DFT results

Q: What does ωB97X-D3(BJ) give for gaseous SnCl2(NCMe)⁻ (doublet, in loosely held pieces, anion of: (acetonitrile)dichlorotin)?
A: The closest Sn-Cl distance is 2.484 Å and the Sn–N separation is 6.535 Å.

Q: What does ωB97X-D3(BJ) give for gaseous SnCl2(NEt2)⁻ (singlet, anion of: dichloro(diethylamido)tin)?
A: The shortest central atom–ligand distance d(Sn–Cl) is 2.479 Å, the maximum centre-to-ligand Sn–Cl distance is 2.518 Å, the Sn–N separation is 2.102 Å, the angle subtended at Sn by two Cl atoms is 98 deg, the smallest angle between Sn–Cl and Sn–N bonds at the same Sn atom is 95 deg and the largest angle subtended at Sn by Cl and N is 96 deg.

Q: What does ωB97X-D3(BJ) give for gaseous SnCl3(OSiMe3)⁻ (doublet, anion of: trichloro(trimethylsiloxo)tin)?
A: The shortest central atom–ligand distance d(Sn–Cl) is 2.402 Å, the maximum centre-to-ligand Sn–Cl distance is 2.516 Å, the Sn–O separation is 1.967 Å, the smallest angle between two Sn–Cl bonds at the same Sn atom is 102 deg, the maximum Cl-Sn-Cl angle is 150 deg and the smallest angle between Sn–Cl and Sn–O bonds at the same Sn atom is 95 deg.

Task: estimate the ωB97X-D3(BJ) result for gaseous SnCl3(OSiH3)⁻ (doublet, anion of: trichloro(siloxo)tin).
Answer: shortest central atom–ligand distance d(Sn–Cl) 2.394 Å, maximum centre-to-ligand Sn–Cl distance 2.502 Å, Sn–O separation 1.981 Å, smallest angle between two Sn–Cl bonds at the same Sn atom 102 deg, maximum Cl-Sn-Cl angle 151 deg and smallest angle between Sn–Cl and Sn–O bonds at the same Sn atom 93 deg

Q: What does PBE0-D3(BJ) give for gaseous SnCl3(NEtMe)?
A: The r_min(Sn–Cl), centre to ligand is 2.302 Å, the longest Sn–Cl coordination distance at the Sn center is 2.322 Å, the Sn-N bond length (central atom to ligand) is 2.005 Å, the IAO atomic charge at the Sn centre is 1.33 e and the atoms-in-molecules (AIM) charge of the central Sn atom is 2.08 e.

Q: What does ωB97X-D3(BJ) give for gaseous SnCl3(OPh)⁺ (doublet, cation of: trichloro(phenoxo)tin)?
A: The shortest central atom–ligand distance d(Sn–Cl) is 2.239 Å, the maximum centre-to-ligand Sn–Cl distance is 2.254 Å, the Sn–O separation is 2.043 Å, the smallest angle between two Sn–Cl bonds at the same Sn atom is 113 deg, the maximum Cl-Sn-Cl angle is 117 deg and the smallest angle between Sn–Cl and Sn–O bonds at the same Sn atom is 101 deg.

Q: What does ωB97X-D3(BJ) give for gaseous SnCl4(OH2) (name: aquatetrachlorotin)?
A: The shortest central atom–ligand distance d(Sn–Cl) is 2.280 Å, the maximum centre-to-ligand Sn–Cl distance is 2.304 Å, the Sn–O separation is 2.477 Å, the smallest angle between two Sn–Cl bonds at the same Sn atom is 100 deg, the maximum Cl-Sn-Cl angle is 117 deg and the smallest angle between Sn–Cl and Sn–O bonds at the same Sn atom is 78 deg.

Task: estimate the ωB97X-D3(BJ) result for gaseous SnCl3(dmae) (name: trichloro(2-dimethylaminoethoxo)tin).
Answer: shortest central atom–ligand distance d(Sn–Cl) 2.316 Å, maximum centre-to-ligand Sn–Cl distance 2.327 Å, Sn–O separation 1.964 Å, Sn–N separation 2.352 Å, smallest angle between two Sn–Cl bonds at the same Sn atom 96 deg and maximum Cl-Sn-Cl angle 111 deg